| formula | method | conduction offset (film less substrate) [eV] |
|---|---|---|
| 4H SiC(11-20)/trigonal SiO2(10-10) interface | r²SCAN+rVV10 with HSE06 band edges | -1.92 |